Computed values

1. Co5 Mn4 in No. 139: PET-OMat-S (machine-learned potential) ΔE_f 0.04 eV atom⁻¹
2. Al3 As6 Ga4 In1 Sb2 in No. 8: DFT (PBEsol) (remark: doubtful: the gap is so narrow that the bands may be inverted) electron effective mass 0.04 mₑ
3. Bi1 N2 Sc3 in No. 194: r2SCAN meta-GGA ΔE_f -1.60 eV atom⁻¹
4. Cu2 Mn1 Pt1 in No. 123, at 2.5 GPa: PBEsol+DMFT theoretical energy gap 0.00 eV